DFT results

## Al on Si's site near the interface of SiO2 on the polar faces of 4H-SiC, 1.4 Å into the 4H-SiC from interface 2, the C face, (000-1), of 4H-SiC against SiO2, at a site bonded to 4 C
r2SCAN meta-GGA results
remark: one site in one model; the same calculation in HSE06 missed its lab check
(0/-1) charge transition level above the VBM of 4H-SiC: 0.61 eV